DFT results

* ScNbO4 (space group I41/a, #88): HSE06 formation energy -3.24 eV per atom
* TiZrTaSe6 (space group P3m1): BEEF-vdW formation energy -1.04 eV per atom
* MnFe4Pt3Pd4 (space group Pmmm, #47): optB86b-vdW (remark: not the ground state; doubtful: it includes the strain energy of another functional's geometry) formation energy -0.12 eV per atom
* InScBrI3 (space group P1, #1): r²SCAN+rVV10 formation energy -1.36 eV per atom
* Ni2AgCuIn8 (space group P422): optPBE-vdW formation energy -0.04 eV per atom
* KN3 (space group R-3m): RPA@r²SCAN (remark: doubtful: it includes the strain energy of another functional's geometry) formation energy -0.01 eV per atom [observed: KN3 (I4/mcm): formation enthalpy = -0.33 kcal/mol]
* RbBe4As3 (space group P4/mmm, #123): PBEsol formation energy -0.25 eV per atom
* Ni3Sn2In (space group Cmcm, #63): r2SCAN formation energy -0.17 eV per atom
* SnMo3Se2Te6 (space group P3m1, #156): revTPSS (remark: doubtful: it includes the strain energy of another functional's geometry) formation energy -0.28 eV per atom
* Sn3Te4 (space group C2/m, #12): PBEsol formation energy -0.24 eV per atom
* VFe (space group P4/mmm, #123): PBEsol formation energy -0.16 eV per atom
* Cs2NaZnF6 (space group Fm-3m, #225): WC formation energy -2.53 eV per atom
* ordered AlTa0.5Nb0.5O4 (space group P-1, #2): r2SCAN formation energy -3.19 eV per atom
* NaBaCdSb (space group P4/nmm): r2SCAN formation energy -0.50 eV per atom
* ordered Mg0.5Hg0.5S0.25Se0.75 (space group P3m1, #156): r2SCAN formation energy -0.85 eV per atom
* CaScZn2Ge2 (space group P-3m1): r2SCAN formation energy -0.59 eV per atom
* NiIrGe2 (space group P21/m): HSE06 formation energy -0.27 eV per atom
* K2CdCl2Br2 (space group I4/mmm, #139): PBEsol formation energy -1.57 eV per atom
* SiAl2C (space group R-3m, #166): MACE-MPA-0 (machine-learned potential) formation energy 0.10 eV per atom
* Cd2Pb3SnS6 (space group P3m1, #156): PBEsol formation energy -0.52 eV per atom
* Pd4AuIn (space group C2/m): LDA (remark: doubtful: it includes the strain energy of another functional's geometry) formation energy -0.29 eV per atom
* FeCo3Ni3 (space group I4mm, #107): PBEsol formation energy -0.01 eV per atom
* NaAs3O4Br2 (space group Amm2, #38): HSE06 formation energy -1.00 eV per atom
* Co2In (space group P63/mmc, #194): HSE06 (remark: doubtful: the run may have ended in a false, metastable or unconverged electronic or spin state) formation energy 0.04 eV per atom
* ZrTa2SnSe8 (space group P2/m, #10): BEEF-vdW (remark: doubtful: it includes the strain energy of another functional's geometry) formation energy -0.77 eV per atom
* VMo3Se5Te3 (space group P3m1): r²SCAN+rVV10 formation energy -0.43 eV per atom
* MgSb4O8 (space group P-1, #2): r2SCAN formation energy -1.55 eV per atom
* AgPbSeBr (space group P4/nmm, #129): HSE06 (remark: doubtful: it includes the strain energy of another functional's geometry) formation energy -0.23 eV per atom
* CoGe2 (space group C2/m): RPA@r²SCAN (remark: doubtful: it includes the strain energy of another functional's geometry) formation energy -0.01 eV per atom
* TaRuFe2 (space group P4/mmm): PBEsol formation energy -0.10 eV per atom
* Y3Sc3AsSe5 (space group Cm, #8): PBEsol formation energy -1.74 eV per atom
* Ba2Cu2PSbF2 (space group P4mm, #99): r2SCAN formation energy -1.92 eV per atom